{"compound": "ordered Ge0.5Si2.5N4", "space_group": "I-4", "system": "O-for-N substitution (ON) (next to 1 Ge and 2 Si), site fraction 1/16", "method": "PBE+D3(BJ)", "remark": "doubtful: it includes the strain energy of another functional's geometry", "energy of substitution [eV]": -0.2}
{"compound": "Mo1 Si2 Ti1", "space_group": "Imm2", "system": "(100) facet, 6.2-Å-thick slab", "method": "PBEsol", "⟨d_NN⟩ [Å]": 2.495, "vertical distance between the film's topmost and bottommost nuclei [Å]": 4.537, "separation of the closest pair of atoms [Å]": 2.463}